DFT results

| Formula | Space group | Functional | Formation energy from the elements [eV per atom] |
|---|---|---|---|
| gadolinium iron oxide Gd3Fe5O12 | Ia-3d | r2SCAN+U | -2.54 |
| Ta-W compound TaW | P-1 | DFT (r2SCAN) | -0.07 |
| rubidium sodium zinc oxide RbNaZn3O4 | Cm | DFT (r2SCAN) | -1.57 |
| calcium hafnium zirconium nitride CaHfZr2N4 | Imma | DFT (r2SCAN) | -1.84 |
| gold tin selenide AuSnSe4 | C2/m | r2SCAN+rVV10 | -0.18 |
| Y-Pt-Al compound Y3Pt12Al | P4/mmm | DFT (r2SCAN) | -0.96 |
| thallium silver lead chloride TlAgPbCl4 | P21/m | r2SCAN+rVV10 | -1.11 |
| Na2HoIO6 | P21/c | DFT (r2SCAN) | -1.86 |
| NaNbO2F2 | P21/c | DFT (r2SCAN) | -3.09 |
| calcium magnesium titanium oxide CaMg2Ti2O7 | Imm2 | DFT (r2SCAN) | -3.21 |
| strontium calcium telluride SrCa3Te4 | Cmmm | r2SCAN+rVV10 | -1.95 |
| Ca2Rh4GeP3 | P-4m2 | DFT (r2SCAN) | -0.96 |